DFT results

With rev-vdW-DF2, we obtain for the reaction CH3Br* → CH3* + Br* on Si-terminated HfSi(210) (axes b < c < a) a C-Br distance in the transition state (breaking bond) of 2.49 Å, a magnitude of the transition state's imaginary frequency (rigid slab) of 312 cm-1, a net Bader charge on the adsorbate in the transition state of -0.40 e and a zero-point correction to the forward barrier of -0.08 eV.